Zr2MoC2 [P-6m2] | HSE12 | DOS near E_F (about ±0.2 eV) 0.258 states/eV per atom
IrCu4Ag [P3m1], uniaxial [11-20] strain of +1% | HSE06 hybrid DFT (remark: doubtful: the average over energy may be far from the value at the Fermi level itself, and can even change the other way) | DOS near E_F (about ±0.2 eV) 0.376 states/eV per atom
CaWF6 [Fm-3m] | LAK | DOS near E_F (about ±0.2 eV) 1.869 states/eV per atom
Ca2Ir3As4 [P4mm] | r2SCAN meta-GGA | DOS near E_F (about ±0.2 eV) 0.349 states/eV per atom
Sc3RuGa3Ge2 [P-62m] | r2SCAN meta-GGA | DOS near E_F (about ±0.2 eV) 0.246 states/eV per atom
TiP-type HfAs [P63/mmc], +3% biaxial strain parallel to (0001) | mBEEF | DOS near E_F (about ±0.2 eV) 0.333 states/eV per atom
BaNi3 [R-3m], biaxially strained by +3% in the (0001) plane, cell otherwise fixed | r2SCAN meta-GGA | DOS near E_F (about ±0.2 eV) 0.917 states/eV per atom | avg. Fermi velocity v_F 2.894 10⁵ m/s | energy relative to the unstrained structure 25.48 meV/atom | mean in-plane stress (negative in compression) 6.729 GPa
TiTaNiAl5 [P4/mmm] | HSE12 | DOS near E_F (about ±0.2 eV) 0.307 states/eV per atom | spin polarisation near the Fermi level -36.30 % | maximum spin magnetic moment on a single atom 1.256 μ_B
Fe2CoNi4 [Imm2] | HSE12s | DOS near E_F (about ±0.2 eV) 0.282 states/eV per atom | spin polarisation near the Fermi level -38.31 % | maximum spin magnetic moment on a single atom 3.398 μ_B
ZrAgGa [P63/mmc] | OFR2 | DOS near E_F (about ±0.2 eV) 0.749 states/eV per atom
Zr5Au3 [P4/mmm] | r2SCAN meta-GGA | DOS near E_F (about ±0.2 eV) 0.702 states/eV per atom | Voigt–Reuss–Hill shear modulus 38.88 GPa | VRH Young's modulus 106.1 GPa | single-crystal elastic constant C11 178.4 GPa | single-crystal elastic constant C12 93.65 GPa | single-crystal elastic constant C13 118.4 GPa
CoPtPd2Si5 [P3m1], uniaxial [0001] strain of -1.5% | r²SCAN+SOC | DOS near E_F (about ±0.2 eV) 0.372 states/eV per atom | energy relative to the unstrained structure 1.273 meV/atom | stress along the uniaxial loading direction (positive for tension) -1.748 GPa
Co2Se [Cmcm], on the lattice of Co2Te | DFT-LDA | DOS near E_F (about ±0.2 eV) 0.915 states/eV per atom | spin polarisation near the Fermi level 19.50 % | maximum spin magnetic moment on a single atom 1.228 μ_B
NiAuAgIn2 [P3m1] | HSE06 hybrid DFT | DOS near E_F (about ±0.2 eV) 0.339 states/eV per atom
TaCr2CN2 [P3m1] | DFT (PBEsol) | DOS near E_F (about ±0.2 eV) 0.355 states/eV per atom
Hf2Ni2SiGe3 [Amm2] | HSE12s+SOC | DOS near E_F (about ±0.2 eV) 0.183 states/eV per atom
Hf3Ge2 [P4/mbm], [001]–[110] shear strain: +6.75% | rev-vdW-DF2 | DOS near E_F (about ±0.2 eV) 0.714 states/eV per atom
Ru3Rh [Pmm2], cell parameters taken from Ru3Co | r2SCAN meta-GGA | DOS near E_F (about ±0.2 eV) 0.793 states/eV per atom | avg. Fermi velocity v_F 5.596 10⁵ m/s
Bi5SeS4 [Immm] | OFR2 | DOS near E_F (about ±0.2 eV) 0.554 states/eV per atom
NbWMoS6 [Cm] | rVV10 | DOS near E_F (about ±0.2 eV) 0.344 states/eV per atom | Voigt–Reuss–Hill shear modulus 34.88 GPa | VRH Young's modulus 86.90 GPa | isotropic Poisson ratio (VRH) 0.246
HfAuAg4 [F-43m], cell parameters taken from HfAuCu4 | DFT (PBEsol) | DOS near E_F (about ±0.2 eV) 0.555 states/eV per atom
Fe4Ni3 [I4/mmm], uniaxial [001] strain of -3.6% | DFT (PBEsol) (remark: doubtful: the average over energy may be far from the value at the Fermi level itself, and can even change the other way) | DOS near E_F (about ±0.2 eV) 0.975 states/eV per atom
Y4PdAu2Zn [R-3m], uniaxial [11-20] strain of -2% | HISS | DOS near E_F (about ±0.2 eV) 0.423 states/eV per atom
Fe5Co2Ni [I4/mmm], -1% biaxial strain parallel to (001) | r2SCAN meta-GGA | DOS near E_F (about ±0.2 eV) 0.577 states/eV per atom | spin polarisation near the Fermi level -55.83 % | maximum spin magnetic moment on a single atom 2.980 μ_B | energy relative to the unstrained structure 1.867 meV/atom | mean in-plane stress (negative in compression) -2.714 GPa